First-principles data

Formula	Space group	System	Theory	Remark	Result
Si<sub>2</sub>Cl<sub>6</sub> adsorbed on the Ni/Si-terminated (111) surface of NiSi precovered with 1.9 Me-amd per nm²	-	1.54 nm² cell, Me-amd: N,N'-dimethylacetamidinate	rev-vdW-DF2	this method missed its lab check on clean surfaces; the search may have missed a lower arrangement of the layer	adsorbate binding energy (negative = attractive) -0.67 eV
a-InZnO (In:Zn = 2:1)	-	In atom (bonded to 5 O; 3.00 Å from the defect) at an O vacancy (charge +2; the missing O was bonded to 3 In and 1 Zn; nearest metals Zn at 2.1 Å, In at 2.4 Å, In at 2.5 Å, In at 3.0 Å and Zn at 3.7 Å)	HSE06 on r²SCAN geometries	such values missed their lab check, which had only other elements; a learned potential made the glass; includes a lasting rearrangement of the glass	¹¹⁵In NQCC (C_Q) -328 MHz
reaction Ru(CH2CHCHCH2)(PhEt)* → Ru(CH2CHCHCH)(PhEt)* + H* on Ru(0001) precovered with 5.0 O per nm²	-	1.59 nm² cell, PhEt: ethylbenzene	harmonic transition-state theory on optB88-vdW//rev-vdW-DF2	the same calculation in rev-vdW-DF2 missed its lab check on clean surfaces' barriers; a pose with a barely broken bond is lower; an adsorbed state may be short-lived; may be too fast, as any rise to the separated fragments isn't counted	log10 of the rate constant of the forward reaction in s⁻¹ at 200 °C 6.4; log10 of the rate constant of the forward reaction in s⁻¹ at 300 °C 7.6; log10 of the rate constant of the forward reaction in s⁻¹ at 400 °C 8.4
isolated Ag atom on Mo(110) with a (2×1) O superstructure (1/2 ML, triply coordinated hollow sites)	-	unreacted with the surface	r²SCAN+rVV10	this method missed its lab check	E<sub>bind</sub> vs. free atom (> 0 if bound) 2.39 eV
GaN	-	(F<sub>N</sub> + As<sub>N</sub>) complex, net spin 0 μB at charge +2 and 1 μB at charge +1, in a metastable form at charge +2	hybrid DFT (HSE06)	one charge is never the lowest (negative U); from an extrapolated curve; such values missed their lab check	relaxation energy in charge state +1, from the equilibrium geometry of charge state +2 1.28 eV; Huang–Rhys factor on the q = +1 potential energy surface, starting from the q = +2 structure 45
elementary step AlClF* → AlCl* + F* at the Al/Ru-terminated (110) surface of RuAl	-	-	r²SCAN+rVV10//rev-vdW-DF2	the same calculation in rev-vdW-DF2 missed its lab check; the slab's lower magnetic state isn't used; the top lies below the separated reactants or products	energy barrier for the surface reaction from the adsorbed initial state 0.59 eV
hydroxylated α-Al2O3(0001), with 15.3 bridging OH per nm²	-	band of the bend of OH bonded to two Al and Hf (the lower in wavenumber of 2 such; 2 modes per cell) at the reacting site after the step O-H* + HfCl4 → O-HfCl3* + HCl, 1.4 nm² cell	r²SCAN+rVV10	the product may have lower forms	relative contribution of the named vibration to the band 77 %
ZnO	-	(Si<sub>Zn</sub> + Cu<sub>Zn</sub>) complex, charge +1, C1 symmetry, atom: the defect's Si, with 4 O as neighbours	DFT (r2SCAN)	-	highest local vibrational mode (LVM) frequency with only this atom allowed to move 656 1/cm; ν̃_E (intermediate-stiffness axis, all other atoms fixed) 607 1/cm; Einstein wavenumber along the softest principal axis (all other atoms fixed) 596 1/cm
layered hexagonal (held flat) ZnO with Li on 8.33% of the cation sites and compensating vacancies on 4.17% of the O sites	-	stress-free, one quasi-random Zn44Li4O46 cell	DFT (LDA)	not checked against measurements	unit-cell dimension a 3.383 Å; lattice constant c 4.352 Å
CdS	P6<sub>3</sub>mc	wurtzite structure, in tension along [10-10], other stresses relaxed	RPBE	-	true stress σ at a tensile strain of 1% 0.49 GPa; true stress σ at a tensile strain of 2.5% 1.22 GPa; true stress σ at a tensile strain of 5% 2.47 GPa; true stress σ at a tensile strain of 7.5% 3.68 GPa; true stress σ at a tensile strain of 10% 4.81 GPa; true stress σ at a tensile strain of 12.5% 5.80 GPa
8-formula-unit perovskite SrZrO<sub>3</sub> cell containing 2 N in place of O and 1 vacant O site	-	lowest arrangement found, stress-free, space group P1, pseudocubic axes a ≤ b ≤ c, single domain at 0 K and fixed strain	r²SCAN+rVV10 with PBEsol's Born charges and ε∞	not checked against measurements; the cell is polar, so this may be a frozen ferroelectric's response	large-signal permittivity along b over ±1 MV/cm 33.7; field-induced polarization at 1 MV/cm along the b axis, for the stiffer field polarity 2.89 μC/cm2; stored energy density at 1 MV/cm along the b axis for the stiffer field polarity 1.43 J/cm³; P<sub>ind</sub> along b at 1 MV/cm (softer field polarity) 2.90 μC/cm2; ESD at 1 MV/cm along b (softer bias polarity) 1.45 J/cm³
polar orthorhombic HfO<sub>2</sub>	Pca2<sub>1</sub>	Ti<sub>Hf</sub>, charge -1, spin 1/2, about C1 symmetry, nucleus: O with 1 Ti at 2.03 Å and 2 Hf at 2.10 Å, 2.03 Å from the atom with the most spin	r²SCAN on HSE06 geometries	the electron may be partly the host's own; in a test radical the isotropic part was over 25% off the all-electron value	¹⁷O isotropic hyperfine coupling constant 2.96 MHz; electron–nuclear dipolar coupling constant T for ¹⁷O (A∥ = A<sub>iso</sub> + 2T) -1.59 MHz
CNC(CH3)NC* + O* -> CNC(CH2)NC* + OH* on Ni (111)	-	-	RPBE//rev-vdW-DF2	-	reaction barrier referenced to the separately adsorbed reactants 1.68 eV
amorphous Ga-Zn oxide (Ga:Zn = 2:1)	-	O atom (bonded to 3 Ga; 3.39 Å from the defect) at an O vacancy holding one H (charge +1; as H on metal; the missing O was bonded to 3 Ga; nearest metals Ga at 1.8 Å, Ga at 1.9 Å, Ga at 2.9 Å, Ga at 3.5 Å and Zn at 3.5 Å)	LAK on r²SCAN geometries	such values missed their lab check; a learned potential made the glass	¹⁷O quadrupolar coupling constant C_Q 2.72 MHz
ordered Hf<sub>0.5</sub>Zr<sub>0.5</sub>O<sub>2</sub>	Pc	W<sub>Hf</sub>, polar orthorhombic phase, Hf and Zr in alternate (001) planes, charge +1, spin 1/2, about C1 symmetry, nucleus: W with 7 O at 1.93 to 2.21 Å, part of the defect and with the most spin	hybrid DFT (HSE06)	transition-metal guests' couplings missed their lab check; much of the isotropic part may be the PAW potential's error; the PAW potential made test molecules' isotropic parts too large; the orbital term is left out, and may be large; the isotropic part lacks core polarization; in a test radical the isotropic part was over 25% off the all-electron value	¹⁸³W Fermi contact coupling a<sub>iso</sub> -175 MHz
AlN(10-10) with all Al on-top sites singly occupied by NH<sub>2</sub> and all N on-top sites by H	-	band of the scissor of NH2 bonded to Al (the higher in wavenumber of 2 such; 2 modes per cell) at the reacting site after the step N-H* + N-Hf(NH2)3* → (N)2Hf(NH2)2* + NH3 (earlier: HfCl4 binds at N-H and loses Cl as HCl, then NH3 replaces the grafted group's Cl with NH2, releasing HCl (three times)), 0.9 nm² cell	rev-vdW-DF2	the product may have lower forms	intensity-weighted mean harmonic frequency 1525 1/cm
Fe_1 on clean InP(110)	-	-	HSE06//r²SCAN+rVV10	the same calculation in r2SCAN+rVV10 missed its lab check on barriers; the adatom is metastable, as it's lower once it enters or rearranges the surface; it may sink or react before it hops; it lies within the top layers, so is no ordinary adatom; functionals disagree on its spin	minimum activation energy for surface diffusion by hopping 0.207 eV; hopping diffusion barrier along the second easiest direction 0.749 eV
polar o-HfO<sub>2</sub> with 12.5% of the cations replaced by Al and 3.12% of the O sites left vacant as compensation	-	clamped to the polar phase's (001) plane at 0% biaxial strain, in its own lowest orientation, one quasi-random Hf28Al4O62 cell	HSE06 on r²SCAN+rVV10 geometries	not checked against measurements	theoretical band-gap energy (counting any defect levels) 5.50 eV
gaseous Rh(MeCp)	-	name: (methylcyclopentadienyl)rhodium	binary-encounter-Bethe (BEB) theory on G0W0 levels//ωB97X-D3(BJ)	not checked against measurements	total cross section for ionization by electron impact at 8 eV 0.510 Å²; total cross section for ionization by electron impact at 10 eV 1.96 Å²; total cross section for ionization by electron impact at 12 eV 3.65 Å²; total cross section for ionization by electron impact at 15 eV 6.62 Å²; total cross section for ionization by electron impact at 20 eV 11.6 Å²; total cross section for ionization by electron impact at 30 eV 18.2 Å²
amorphous InGaZnO_x (In/Ga/Zn molar ratio 5/1/3)	-	O atom (of a hydroxyl; neighbours In at 2.19 Å (which has 6 O), In at 2.32 Å (5 O), In at 2.41 Å (6 O); H at 0.985 Å; 0.98 Å from the defect) at two interstitial H from a split H2 (charge 0; as one H on metal and a hydroxyl; the metals nearest to either H are Zn at 1.7 Å, Zn at 2.0 Å, In at 2.5 Å, In at 2.6 Å and In at 2.6 Å)	LAK on r²SCAN geometries	such values missed their lab check; a learned potential made the glass	¹⁷O quadrupolar coupling constant C_Q -5.20 MHz; electric field gradient asymmetry parameter 0.34
Mg-substituted polar orthorhombic ZrO<sub>2</sub> with Mg on 3.12% of cation sites, having compensating vacancies on 1.56% and uncompensated vacancies on 3.12% of its O sites	-	stress-free, one quasi-random Zr31MgO61 cell, uniform polarization reversal with the polar and spacer layers swapping roles	r²SCAN+rVV10	-	saddle-point volume per cation site 33.76 Å^3; theoretical band-gap energy (at the transition state) 1.44 eV
TiSi2	Cmcm	Cd migration by the interstitial mechanism, axes a < c < b	RPBE on r²SCAN geometries	not checked against measurements	diffusion barrier along [100] 1.31 eV; migration barrier within the (010) plane 1.43 eV; upper-bound activation energy for migration in three dimensions 1.74 eV; solution energy at the highest saddle point, relative to bulk Cd 6.79 eV; E<sub>int</sub> − E<sub>min</sub>, with E<sub>int</sub> for the true interstitial and E<sub>min</sub> for the lowest-energy form, on a host site 0.98 eV; direct interstitial hopping barrier (no intermediate substitutional configuration) 1.45 eV
gaseous GeMe3(NC4H8)	-	name: trimethyl(pyrrolidino)germane	binary-encounter-Bethe (BEB) theory on G0W0 levels//ωB97X-D3(BJ)	not checked against measurements	total cross section for ionization by electron impact at 10 eV 0.348 Å²; total cross section for ionization by electron impact at 12 eV 1.18 Å²; total cross section for ionization by electron impact at 15 eV 4.01 Å²; total cross section for ionization by electron impact at 20 eV 10.3 Å²; total cross section for ionization by electron impact at 30 eV 19.1 Å²; total cross section for ionization by electron impact at 50 eV 26.0 Å²
gas-phase oxidative addition Ir(hfac)(CO) + HI → IrH(hfac)I(CO)	-	hfac: hexafluoroacetylacetonate	PW6B95-D3(BJ)//ωB97X-D3(BJ)	the same calculation in ωB97M-V missed its lab check on transition metals' reaction enthalpies	enthalpy change from reactants to products at 298 K -226.7 kJ mol⁻¹
C-type Y<sub>2</sub>O<sub>3</sub>	-	(V<sub>Y</sub> + N<sub>O</sub>) complex, charge -1, spin 1/2, on the Y site with 6 O at a mean 2.28 Å, about C1 symmetry, nucleus: Y with 6 O at 2.24 to 2.33 Å, 5.0 Å from the atom with the most spin	DD-PBE0 on HSE06 geometries	this charge is never the stable one; the isotropic part lacks core polarization	isotropic part of the ⁸⁹Y hyperfine tensor -1.88 MHz; anisotropic ⁸⁹Y hyperfine parameter b (A∥ = a + 2b) -0.20 MHz
MgO	Fm-3m	Nb on Mg's site, charge 0, spin 3/2, about Oh symmetry, nucleus: Nb with 6 O at 2.21 Å, part of the defect and with the most spin	hybrid DFT (HSE06)	not checked against measurements	eQV_zz/h of the ⁹³Nb nucleus 0.00 MHz
bare (110) face of AlAs	-	reaction GaCl3(g) → GaCl2* + Cl* (dissociative adsorption; GaCl2 goes to the As atom and Cl to the Al atom) at two bonded surface atoms (bare Al and bare As), 1.36 nm² cell	rev-vdW-DF2//r²SCAN+rVV10	r2SCAN+rVV10 missed its lab check on barriers; other bonds change too; the saddle may be that of another motion	backward energy barrier 0.21 eV
elementary step SiH<sub>3</sub>N(CH<sub>3</sub>)<sub>2</sub>* → SiH<sub>2</sub>N(CH<sub>3</sub>)<sub>2</sub>* + H* on CoSi(100) (Co/Si termination, Si precoverage 13.7 nm⁻²)	-	1.17 nm² cell	optB88-vdW//rev-vdW-DF2	the same calculation in rev-vdW-DF2 missed its lab check on clean surfaces' barriers	energy barrier for the surface reaction from the adsorbed initial state 0.89 eV; transition-state level on the energy profile, with the gas-phase reactant as zero -0.11 eV
C	Fd-3m	N dopant at an C lattice site, 1/2⟨110⟩{001} Lomer edge dislocation,, Burgers vector 1/2⟨110⟩, line along ⟨110⟩, glide plane (001), core structure: 5/7 ring, one defect per 10.1 Å of line	dielectric-dependent r²SCAN hybrid on r²SCAN geometries	the same calculation in r2SCAN missed its lab check in Si; may be much too strong, as the cell's other dislocations add to the shear; the crystal between the cell's cores is strongly sheared	binding energy to the dislocation (positive = attractive) for a mid-gap Fermi level, charge state 0 at the core and +1 in the bulk 2.07 eV
Sn interface diffusion at the Cu(111) ∥ Ru(0001) CSL interface	-	matched at 13:12 surface cells, rotated by 16.1°, Ru strained by -2.7% and -2.7%	RPBE	the same calculation in r2SCAN missed its lab check; an idealized interface	ΔE<sub>sub</sub> of Sn relative to the most stable Sn state there 0.00 eV; energy of the Sn_Cu–V_Cu pair relative to the most stable Sn state there 0.49 eV
amorphous In-Ga-Zn oxide (In:Ga:Zn = 1:4:1)	-	O atom (neighbours Ga at 1.86 Å (which has 4 O), In at 2.05 Å (5 O), In at 2.16 Å (5 O)), defect-free, quenched sample 7, 1 eV broadening, energy scale calibrated to ZnO's measured peak	r²SCAN with a full core hole	not checked against measurements; a learned potential made the glass	maximum cross-section σ<sub>max</sub> of the 1st of 4 O K-edge absorption peaks 0.83 Mb; oxygen K-edge photoabsorption cross section at peak 2 of 4 1.03 Mb; σ<sub>abs</sub> at the 3rd of 4 O K-edge peaks 0.85 Mb; peak absorption cross section σ<sub>peak</sub> at the oxygen K edge (4th peak out of 4) 0.49 Mb
a-InGaO (In:Ga = 1:1)	-	O atom (neighbours Ga at 1.90 Å (which has 4 O), Ga at 1.93 Å (4 O), Ga at 1.98 Å (5 O); 2.38 Å from the defect) at an O vacancy (charge 0; the missing O was bonded to 3 Ga; nearest metals Ga at 1.5 Å, Ga at 1.6 Å, Ga at 2.4 Å, In at 3.4 Å and Ga at 3.4 Å), 1 eV broadening, energy scale calibrated to ZnO's measured peak	r²SCAN with half a core hole	not checked against measurements; a learned potential made the glass	σ<sub>abs</sub> at the only O K-edge peak 1.32 Mb